Computed values

| Crystal | Symmetry | System | Theory | Magnetic moment [μB per atom] |
|---|---|---|---|---|
| NbTaV2O8 | Pm | +1.5% biaxial strain in the (001) plane | revPBE | 0.3 |
| Cr₂MnO₈V | No. 12 | - | PBE+U | 0.7 |